BaLa<sub>2</sub>ZnS<sub>5</sub> (I4/mcm, No. 140), Ca<sub>La</sub> defect, on 1 of 8 sublattice sites | r²SCAN | substitution energy: 2.47 eV